When Ge2NTi2Y2 in I4/mmm is calculated with DFT-r2SCAN, the unscreened free-carrier plasma energy ħω_p is 2.81 eV, the minimum unscreened ħω_p over polarizations is 2.42 eV, the energy of the lowest plasmon mode is 16.18 eV, the solar absorptance of an opaque sample is 51 %, the luminous transmittance of a 10 nm thick film is 26 % and the energy width ΔE of the hyperbolic window is 0.00 eV.
We ran DFT-r2SCAN on Ca4MgRh in C2/c and found that its DOS at the Fermi level is 0.64 per eV per atom.
When AsBiZr2 in R3m is calculated with DFT-r2SCAN, the occupation n_4d per Zr atom is 3.1, the mean energy of the filled zirconium 4d states measured from the Fermi level is -2.62 eV, the occupation n_6s per Bi atom is 1.6, the mean energy of the filled bismuth 6s states measured from the Fermi level is -11.29 eV, the occupation n_6p per Bi atom is 3.6 and the mean energy of the filled bismuth 6p states measured from the Fermi level is -2.88 eV.
When SnP2O7 (tin(IV) pyrophosphate) in P21/c is calculated with DFT-r2SCAN, the VB1–VB2 splitting is 0.00 eV.